DFT results

Si(100)-(2×1), with one H on each dimer atom, band of the antisymmetric deformation of CH3 bonded to C (2 modes per cell) at the reacting site after the step Si-H* + Si(nPr)(OMe)3 → Si-Si(nPr)(OMe)2* + MeOH, 1.2 nm² cell | r2SCAN+rVV10 (remark: the product may have lower forms) | intensity-weighted average harmonic wavenumber: 1486 cm-1 | harmonic frequency with H replaced by D: 1065 cm-1